Simulation summary

FeCoB2 in P21/m, +3% uniaxial strain along [100] by DFT (PBEsol) -> magnetic moment 0.25 μB/atom
TaV2MoSe6 in R3 by DFT (PBE) -> magnetic moment 0.31 μB/atom